crystal	system	functional	remark	result
amorphous In-Ga-Zn-O (In:Ga:Zn = 2:1:1)	In atom (bonded to 5 O; 3.38 Å from the defect) at two interstitial H from a split H2 (charge 0; as one H on metal and a hydroxyl; the metals nearest to either H are In at 1.7 Å, Zn at 2.5 Å, Ga at 2.6 Å, In at 2.6 Å and Ga at 3.0 Å)	HSE06 on r2SCAN geometries	such values missed their lab check, which had only other elements; a learned potential made the glass; the structure isn't a minimum in HSE06	¹¹⁵In quadrupole coupling C_Q (eQV_zz/h) -537 MHz
amorphous SiO2 with 4.1 OH per nm²	band of the Si-O stretch of OH bonded to Si (mixed with the Si-O stretch of O bonded to Hf and Si; the higher in wavenumber of 2 such; one mode per cell) at the reacting site after the step O-H* + O-HfCl3* → (O)2HfCl2* + HCl (earlier: HfCl4 binds at O-H and loses Cl as HCl), 1.5 nm² cell	r2SCAN+rVV10	such values missed their lab check in r2SCAN+rVV10; one small patch, and a learned potential made the glass; the product may have lower forms	harmonic vibrational frequency 1024 cm-1
baddeleyite (ZrO2)	interstitial H complexed with a Nb-for-Zr substitution, charge +1, spin 1/2, about C1 symmetry, nucleus: O with 1 H at 1.93 Å, 1 Nb at 2.05 Å and 2 Zr at 2.10 to 2.16 Å, 2.05 Å from the atom with the most spin	HSE06	-	¹⁷O A-tensor eigenvalue of smallest magnitude 5.38 MHz; intermediate-magnitude principal value of the ¹⁷O hyperfine tensor -5.50 MHz; principal component of A(¹⁷O) with the largest absolute value 7.08 MHz; core-polarization contribution to the ¹⁷O isotropic hyperfine coupling constant 1.20 MHz
gaseous AsCl2(NCO)	name: dichloro(isocyanato)arsine	binary-encounter-Bethe (BEB) theory on G0W0 levels//ωB97X-D3(BJ)	not checked against measurements	12 eV total electron ionisation (EI) cross-section 0.158 Å²; 15 eV total electron ionisation (EI) cross-section 1.73 Å²; 20 eV total electron ionisation (EI) cross-section 4.95 Å²; 30 eV total electron ionisation (EI) cross-section 9.64 Å²; 50 eV total electron ionisation (EI) cross-section 13.6 Å²; 70 eV total electron ionisation (EI) cross-section 14.5 Å²